rhenium tetraboride (Immm), +1.5% (010) biaxial strain by optB88-vdW → density of states within about 0.2 eV of the Fermi level 0.217 states/eV per atom